DFT results

With B3LYP-D4/C-PCM, we obtain for the first transition state in the aqueous cleavage of the Si-N bond of Si(OSiH3)2(NH2)-NHSiH3 (a cluster model of silicon oxynitride) by HF with H3PO4 (3 further explicit waters, etchant at 1 mol/L, its parts already together, associative path; at this point: Si-O forms) a r(Si–N_leaving) of 1.688 Å, a magnitude of the imaginary vibrational frequency of 35 cm⁻¹, a length of the forming Si–O bond of 2.481 Å and an angle between the forming bond and the leaving-group bond of 79 degrees.
Calculations on the 48 In atoms in amorphous In-Zn-O with In:Zn = 2:1 (defect-free, quenched sample 6) with r²SCAN (remark: not checked against measurements; a learned potential made the glass) yield a width (standard deviation) of the distribution of initial-state 1s shifts over indium atoms of 0.26 eV, a most negative deviation of the initial-state indium 1s binding energy from its mean of -0.50 eV and a largest positive deviation of the initial-state In 1s core-electron binding energy (CEBE) from its mean over the atoms of 0.45 eV.
Calculations on polar orthorhombic (Pca21) HfO2 with La on 6.25% of the cation sites and compensating vacancies on 1.56% of the O sites ((111) film at +2% biaxial strain, one quasi-random Hf30La2O63 cell, uniform polarization reversal with the polar and spacer layers swapping roles) with HSE06 on r2SCAN+rVV10 geometries (remark: another path to the same state is lower) yield a calculated energy band gap (at the transition state) of 5.22 eV.
Calculations on In on Ga's site next to Mg on Ga's site in beta-Ga2O3 (space group C2/m) (charge -1, on the Ga site with 6 O at 1.94 to 2.07 Å) with r²SCAN (remark: such values missed their lab check) yield an initial-state O 1s core-level shift (CLS) in binding energy vs. pristine bulk, mean over 2 atoms 1.4 Å from the defect centre of -0.86 eV, an initial-state O 1s core-level binding energy shift relative to the pristine crystal for an atom 2.4 Å from the defect center of -1.00 eV, an initial-state O 1s core-level binding energy shift relative to the pristine crystal for an atom 2.5 Å from the defect center of -0.46 eV, an initial-state O 1s core-level binding energy shift relative to the pristine crystal for an atom 2.6 Å from the defect center of -0.80 eV, an initial-state O 1s core-level binding energy shift relative to the pristine crystal for an atom 2.7 Å from the defect center of -0.40 eV and an initial-state O 1s core-level binding energy shift relative to the pristine crystal for an atom 3.2 Å from the defect center of -1.00 eV.
Calculations on a Si dangling bond bonded to two O atoms and one Si atom near the interface between SiO2 and Si(110) (1.4 Å into the amorphous SiO2 from interface 1, total charge 0, reaction: among the atoms of Si• + H2S, a step that breaks S-H and forms Si-H) with HISS (remark: one path at one site in one model; the reactants have a lower arrangement; not checked against measurements) yield a relative energy of the initial state (zero: separated neutral dangling bond and H2S gas molecule) of 0.70 eV.
With detailed balance with unit sticking on r2SCAN+rVV10//rev-vdW-DF2, we obtain for AlH2(iPr-amd) adsorbed on Al/Ni-terminated NiAl(110) (iPr-amd: N,N'-diisopropylacetamidinate) (remark: the same calculation in rev-vdW-DF2 missed its lab check on binding energies) a log10(k_des/s⁻¹) at 400 °C of -2.1.
Calculations on an O atom (bonded to 3 Ga at 1.89 to 1.95 Å) in amorphous In-Ga-O with In:Ga = 1:5 (defect-free, quenched sample 5) with HSE06 on r2SCAN geometries (remark: such values missed their lab check; a learned potential made the glass) yield a ¹⁷O NMR quadrupolar coupling parameter C_Q of 6.63 MHz.
Calculations on an O atom (bonded to 1 In and 2 Ga at 1.83 to 2.14 Å) (the lower in coupling of 2 such) in amorphous In-Ga-O with In:Ga = 1:2 (defect-free, quenched sample 8) with HSE06 on r2SCAN geometries (remark: such values missed their lab check; a learned potential made the glass) yield a ¹⁷O NMR quadrupolar coupling parameter C_Q of 5.77 MHz.